First-principles data

DFT-PBEsol gives a neutral Cl vacancy (next to 1 Cd and 2 Mg) in a sheet of MgCd2Cl6 (27-atom cell, from the pure elements) an E_form of 3.67 eV. DFT-HSE06 gives the point defect Zr_Sc in Ga₂Sc₂La (I4/mmm, tetragonal) (substituted fraction x = 1/10) a density of states N(E) averaged over approximately EF ± 0.4 eV of 0.659 states/eV per atom. DFT-HSE06 gives the neutral point defect V_Nb in barium manganese niobate (P3̄m1, trigonal) (simulation box of 30 atoms) (remark: doubtful) a calculated largest eigenvalue gap in the neighborhood of the Fermi level of 1.543 eV. DFT-PBEsol predicts that the point defect F_O (next to 2 Ru) in RuTiBa₂O₆ (P4/mmm, tetragonal) (substituted fraction x = 1/18) has a substitution energy of -0.62 eV.